Compound & Space group & Case & Method & Remark & Energy of substitution [eV] \\
\hline
Ti$_2$Mo$_2$S$_7$Te & P3m1 & Zr$_{\mathrm{Ti}}$ center (3-fold site), on 1 of 8 sublattice sites & r2SCAN+D3(BJ) & - & -0.11 \\
monoclinic WO3 & P21/c & Co substituting for W (site 1 of 2), 1 in 8 & PBEsol & - & 8.97 \\
Pb4Sn2S3Se3 & P1 & Ge substituting for Pb (site 4 of 4), 1 in 8 & PBEsol & - & 0.75 \\
Y$_5$Zn$_2$Bi & I4/mcm & Li$_{\mathrm{Zn}}$ center, on 1 of 8 sublattice sites & r2SCAN+SOC & doubtful: it includes the strain energy of another functional's geometry & 1.39 \\
CaZrSi$_2$O$_7$ & C2 & Ge$_{\mathrm{Si}}$ center, on 1 of 6 sublattice sites & r2SCAN+D3(BJ)-ATM & doubtful: the cell isn't fully relaxed & 3.76 \\
cubic magnesium germanide & - & Zr$_{\mathrm{Mg}}$ center, on 1 of 16 sublattice sites & PBEsol & doubtful & 0.46 \\
Mg$_2$C (dimagnesium carbide) & Fm-3m & Pd$_{\mathrm{Mg}}$ center, on 1 of 32 sublattice sites & r2SCAN & - & 1.91 \\
CsRb$_2$IrO$_4$ & I-4m2 & F$_{\mathrm{O}}$ center, on 1 of 16 sublattice sites & r2SCAN & - & -2.13 \\